Simulation summary

orthorhombic Sc₃PdS [Cmcm, No. 63] | r2SCAN | mean atomic volume: 19.9 A^3/atom
monoclinic Pd₃Zn₁₀ [Cm, No. 8] | r2SCAN | plasma frequency: 4.88 eV | √⟨v_F²⟩: 6.90 ×10⁵ m/s | electrical resistivity times electron MFP: 15.2 ×10⁻¹⁶ Ω m² | smallest intraband plasma frequency: 4.62 eV | Drude plasma energy (maximum over directions): 5.20 eV | ρ × λ (best axis): 14.1 ×10⁻¹⁶ Ω m²
C24H40FeN2O4 [P-1] | r2SCAN+rVV10 | electric field gradient (EFG) Vzz at nitrogen nuclei: 3.11 ×10²¹ V/m² | ηQ(N): 0.25 | magnitude of the N quadrupole coupling constant: 1.54 MHz | max. NQR freq. (N): 1.25 MHz | electric field gradient (EFG) Vzz at iron nuclei: 11.2 ×10²¹ V/m² | ηQ(Fe): 0.24
tetragonal Li₂ScSbO [P4/mmm, No. 123] | r2SCAN | average interband ε₂ between 800 and 2500 nm: 7.6
Cs3Hg2PdF9 [P-3m1] | r2SCAN shifted to the HSE06 gap | computed energy difference ΔE (absorption onset minus band gap): 0.51 eV | optical absorption edge at 10 μm⁻¹ (direct transitions only): 3.46 eV | absorption coefficient at 589 nm from direct transitions: 0.00 per μm | limiting efficiency of a 0.5-micrometre-thick solar cell based on the direct absorption spectrum: 3.9 %
In12Sn6Bi [R-3m] | r2SCAN | reflectance at 450 nm: 80 % | reflectance at 550 nm: 80 % | reflectance at 633 nm: 82 % | reflectance at 650 nm: 82 %
RbGaCl3 [P21/c] | r2SCAN+rVV10 | me* at 11° from the ab-plane normal: 2.2 mₑ | electron m* (∥ b): 7.5 mₑ | electron effective mass at 11° from the a axis: 11 mₑ
rhombohedral LaSc₂Pd₄Zn [R3̄m, No. 166] | r2SCAN | E_f: -0.78 eV/atom
hexagonal Fe₂B₃ [P6₃/mmc, No. 194] | r2SCAN | reflectance trough wavelength: 430 nm | reflectance at the dip: 43 %
hexagonal MgAgP [P6₃/mmc, No. 194] | r2SCAN | lightness (L*): 75 | CIELAB a*: -3 | CIELAB b* (+ yellow, − blue): 0.00 | C* (CIELAB color): 3
trigonal ScPd₂Ga₂Sn [P3̄m1, No. 164] | r2SCAN | Fermi-level density of states g(EF) in the presence of SOC: 0.45 per eV per atom
rhombohedral Na₃Sc₃CrTe₈ [R3̄m, No. 166] | r2SCAN+rVV10 | modulus of the Cr atomic spin moment with SO coupling: 3.16 μB | net spin magnetisation including spin-orbit coupling: 2.83 μB per formula unit